Calculated properties

[SevenNet-l3i5 (machine-learned potential)] Mn3Ir [P63/mmc], at 2 GPa: bulk modulus = 325 GPa
[MS2] Fe6PdPt [Fm-3m], +0.5% uniaxial strain parallel to [001]: calculated band gap = 0.00 eV
[r2SCAN meta-GGA] In3Ga4P6As [Cm], -2.25% biaxial strain in the (100) plane: hole mass (harmonic mean over directions) = 0.208 m_e, energy relative to the unstrained cell = 11.82 meV/atom, mean in-plane stress, positive in tension = -3.713 GPa
[DFT-LDA] C14H12CoN2O10 [P-1], pressure: 4 GPa: largest spin moment on one atom = 1.663 μB
[EAM (force field)] AlNi7 [I4/mmm]: lowest optical phonon at the zone centre (negative if imaginary) = 142.2 cm⁻¹
[PET-OMat-S (machine-learned potential)] Mn2NpSi2 [P4/mmm]: volume = 15.1 Å³ per atom
[WC] O6Sr3W [C2/m]: calculated band gap = 2.95 eV
[r2SCAN meta-GGA] Se3Sn2Zn [Immm]: density of states within about 0.2 eV of the Fermi level = 0.084 states/eV per atom